Simulation summary

According to r²SCAN+rVV10, P63/mcm Zr5Al3C(0001) on I222 Ag2BaSnS4(100) has a smallest cross-interface atomic separation of 1.82 angstrom and an interface dipole barrier of -1.61 eV.
At the r2SCAN level, Gd2Mo3O12 (space group P-421m) (remark: the magnetic order is undecided) shows a magnetic moment of 0.0 Bohr magnetons per atom.
At the r²SCAN+rVV10 with HSE06 band edges level, the interface between V(110) and MgAl₂O₄(001) shows an n-type SBH of 2.18 eV.
According to a dielectric-dependent hybrid with spin–orbit coupling, LaScO₃/KTaO₃ (substrate: LaScO₃(001)) has a valence band step from KTaO₃ to LaScO₃ of -0.0615 eV, a calculated Eg(LaScO₃) of 6.17 eV and a calculated Eg(KTaO₃) of 3.65 eV.
At the r²SCAN+rVV10 with HSE06 band edges level, a film of hexagonal Mg(0001) on perovskite CaSnO₃(001), fit 3 (remark: this method failed a lab check: a barrier's change between two metals on one substrate) shows an n-type SBH of -0.157 eV and a p-type SBH of 4.37 eV.
According to r²SCAN+rVV10 with HSE06 band edges, cubic Xe(111)/rhombohedral Sb₂Te₂Se(0001) has a valence band step from Sb₂Te₂Se to Xe of -3.34 eV and a conduction band step from Sb₂Te₂Se to Xe of 3.43 eV.
At the r²SCAN+rVV10 with HSE06 band edges level, P4/mmm FeNi(001) on Pm-3m CsPbF3(100) (remark: this method failed a lab check: a barrier's change between two metals on one substrate) shows an n-type SBH of 1.59 eV and a p-type SBH of 1.18 eV.
At the r²SCAN+rVV10 level, cubic SrZrO₃(110) on top of cubic GaSb(110) shows an interfacial work of separation of 1.34 J/m^2, a smallest cross-interface atomic separation of 1.92 angstrom and an interface dipole barrier of -1.56 eV.
At the r²SCAN+U level, NiGeTeO6 (space group P-31c) shows an elastic shear modulus of 82 GPa and a Young's modulus of elasticity of 211 GPa.
According to r²SCAN+rVV10, the interface between Bi(0001) and Y₂Si₂O₇(110) has an interlayer distance at the interface of 2.65 angstrom.
At the r²SCAN+rVV10 with HSE06 band edges level, a film of tetragonal SrGa₄(101) on hexagonal MoS₂(0001) (remark: this method failed a lab check: a barrier's change between two metals on one substrate) shows an n-type SBH of 0.363 eV and a p-type SBH of 1.08 eV.
At the HSE06 with spin–orbit coupling level, InP/Zn0.1875Mg0.8125Se on InP(110) (remark: this method failed a lab check: barrier for electrons) shows a conduction band step from InP to Zn₀.₁₈₇₅Mg₀.₈₁₂₅Se of 0.627 eV.
According to r²SCAN+rVV10 with HSE06 band edges, tetragonal Cu₂CdSiTe₄(001)/cubic Ge(100) has a valence band step from Ge to Cu₂CdSiTe₄ of -0.813 eV and a conduction band step from Ge to Cu₂CdSiTe₄ of -0.344 eV.
According to r²SCAN with HSE06 band edges, AuTc on amorphous HfSiO4 (remark: a learned potential made the glass; doubtful) has a p-type SBH of 3.92 eV.
According to r²SCAN+rVV10 with HSE06 band edges, Pbcm CaNb2O4(100) on Fm-3m SrS(100) has a valence band step from SrS to CaNb₂O₄ of 2.42 eV and a conduction band step from SrS to CaNb₂O₄ of 1.10 eV.
At the r²SCAN+rVV10 level, P63/mmc Cr2AlC(0001) on R3m InSe(0001), fit 2 (remark: this method failed a lab check: work of separation) shows an interfacial work of separation of 1.72 J/m^2.
According to r²SCAN+rVV10 with HSE06 band edges, a film of cubic ScAl₃(110) on orthorhombic Al₂TiO₅(010) (remark: this method failed a lab check: a barrier's change between two metals on one substrate) has an n-type SBH of 0.377 eV and a p-type SBH of 4.34 eV.
According to r²SCAN+rVV10 with HSE06 band edges, R-3c Ga2O3(10-11) on Pnma GeSe(100) has a valence band step from GeSe to Ga₂O₃ of -3.69 eV and a conduction band step from GeSe to Ga₂O₃ of -0.392 eV.
According to HSE06 with spin–orbit coupling, Al₀.₆₈₇₅Ga₀.₃₁₂₅As/In₀.₅Ga₀.₅P (substrate: GaAs(001)) has a conduction band step from Al₀.₆₈₇₅Ga₀.₃₁₂₅As to In₀.₅Ga₀.₅P of -0.110 eV, a valence band step from In₀.₅Ga₀.₅P to Al₀.₆₈₇₅Ga₀.₃₁₂₅As of 0.0963 eV, a calculated Eg(Al₀.₆₈₇₅Ga₀.₃₁₂₅As) of 1.95 eV and a calculated Eg(In₀.₅Ga₀.₅P) of 1.94 eV.
At the r²SCAN+rVV10 with HSE06 band edges level, monoclinic Ba₂Bi₂O₅(100)/orthorhombic Cu₂CdGeS₄(010) shows a valence band step from Cu₂CdGeS₄ to Ba₂Bi₂O₅ of -0.647 eV and a conduction band step from Cu₂CdGeS₄ to Ba₂Bi₂O₅ of 0.385 eV.
According to r²SCAN+rVV10, hexagonal SrIn₂P₂(0001) on top of trigonal BaMg₂Sb₂(0001) has an interfacial work of separation of 0.995 J/m^2, a smallest cross-interface atomic separation of 2.84 angstrom and an interface dipole barrier of 0.802 eV.
According to r²SCAN+rVV10 with HSE06 band edges, orthorhombic KNbO₃(010)/tetragonal CuGaSe₂(110) has a valence band step from CuGaSe₂ to KNbO₃ of -3.08 eV and a conduction band step from CuGaSe₂ to KNbO₃ of -1.15 eV.
At the r²SCAN+rVV10 level, trigonal SrMg₂As₂(0001) on top of tetragonal CuGaS₂(110) shows an interfacial work of separation of 0.833 J/m^2, a smallest cross-interface atomic separation of 2.37 angstrom and an interface dipole barrier of -1.73 eV.
According to r²SCAN+rVV10, body-centered tetragonal In(101) on top of α-Ga(100) has an interfacial work of separation of 1.09 J/m^2, a smallest cross-interface atomic separation of 2.82 angstrom and a work function of In minus that of Ga of -0.450 eV.
According to r²SCAN+rVV10, cubic TiRu(110) on top of trigonal B₂O₃(011̄1) has a smallest cross-interface atomic separation of 2.05 angstrom and an interface dipole barrier of 0.230 eV.
According to r²SCAN+rVV10, hexagonal Ti(0001) on top of cubic TiN(100), fit 2 has an interfacial work of separation of 3.34 J/m^2, a smallest cross-interface atomic separation of 2.05 angstrom and a work function of Ti minus that of TiN of 1.83 eV.
At the HSE06 with spin–orbit coupling level, Ge/Si0.25Ge0.6875Sn0.0625 on Ge(001) shows a conduction band step from Ge to Si₀.₂₅Ge₀.₆₈₇₅Sn₀.₀₆₂₅ of 0.0253 eV, a valence band step from Si₀.₂₅Ge₀.₆₈₇₅Sn₀.₀₆₂₅ to Ge of 0.0898 eV, a calculated Eg(Ge) of 0.716 eV and a calculated Eg(Si₀.₂₅Ge₀.₆₈₇₅Sn₀.₀₆₂₅) of 0.831 eV.
At the r²SCAN+rVV10 with HSE06 band edges level, R-3m NaLuS2(10-14) on Fm-3m CaS(100) shows a valence band step from CaS to NaLuS₂ of 0.107 eV and a conduction band step from CaS to NaLuS₂ of -0.0407 eV.
According to DD-RSH-CAM with spin-orbit coupling, Y₂Ge₂O₇ (space group #14) has a calculated Eg^dir − Eg (DD-RSH-CAM) of 0.00 eV.
According to r²SCAN+rVV10, fcc Au(110) on top of orthorhombic GeS(001), fit 3 (remark: this method failed a lab check: work of separation) has an interfacial work of separation of 0.930 J/m^2.
According to r²SCAN, for its lowest face, AuBe5-type ZrNi₅ has a surface formation energy per unit area of 2.32 J/m^2 and a Φ of 4.75 eV.
According to r²SCAN+rVV10 with HSE06 band edges, monoclinic As₂Te₃(001)/tetragonal TmOI(001) (remark: 4f levels left out) has a valence band step from TmOI to As₂Te₃ of 1.78 eV and a conduction band step from TmOI to As₂Te₃ of -1.57 eV.